Calculated properties

Task: estimate the PET-OMat-S (machine-learned potential) result for a (100)-oriented ZrAl2Si surface [I4/mmm, tetragonal] (3.8 Å film).
Answer: surface energy per unit area 1.6 J/m^2

Q: What does r²SCAN give for a (001)-oriented ScCrO3 surface [Pnma, orthorhombic] (5.0 Å film) (remark: not the ground state)?
A: The surface energy per unit area is 1.8 J/m^2.

Task: estimate the r²SCAN result for a (100)-oriented Zn2ZrF8 surface [C2/m, monoclinic] (9.4 Å film).
Answer: surface energy per unit area 0.3 J/m^2

Q: What does N12 give for a (11-20)-oriented PtAg2Cu4 surface [R3m, rhombohedral] (5.4 Å film) (remark: doubtful: it includes the strain energy of another functional's geometry)?
A: The surface energy per unit area is 1.4 J/m^2.

Q: What does r²SCAN give for a (110)-oriented L21 MnCo2Al surface (4.0 Å film) (remark: doubtful)?
A: The surface energy per unit area is 2.3 J/m^2.

Task: estimate the HISS result for a (100)-oriented UCuBi2 surface [P4/nmm, tetragonal] (4.5 Å film) (remark: not the ground state; doubtful: it includes the strain energy of another functional's geometry).
Answer: surface energy per unit area 0.3 J/m^2

Q: What does MACE-MPA-0 (machine-learned potential) give for a (010)-oriented wolframite-type InNbO4 surface (11.6 Å film)?
A: The surface energy per unit area is 0.7 J/m^2.

Task: estimate the r²SCAN result for a (100)-oriented K2MgSnTe4 surface [I-42m, tetragonal] (8.6 Å film).
Answer: surface energy per unit area 0.2 J/m^2

Task: estimate the r²SCAN+SOC result for a (11-20)-oriented Ta2NbCN2 surface [P3m1, trigonal] (7.4 Å film) (remark: doubtful: it includes the strain energy of another functional's geometry).
Answer: surface energy per unit area 3.1 J/m^2

Q: What does HSE give for the (001) surface of Ti2NiAs [P21/m] (13.1 Å film) (remark: doubtful: it includes the strain energy of another functional's geometry)?
A: The surface energy per unit area is 2.1 J/m^2.

Task: estimate the GGA-PBEsol result for a (100)-oriented V8Ir surface [I4/mmm, tetragonal] (13.3 Å film).
Answer: surface energy per unit area 3.2 J/m^2

Task: estimate the SevenNet-0 (machine-learned potential) result for a (10-10)-oriented ordered Mg0.5Zn0.5S0.5Se0.5 surface [P6_3mc, hexagonal] (3.5 Å film).
Answer: surface energy per unit area 0.3 J/m^2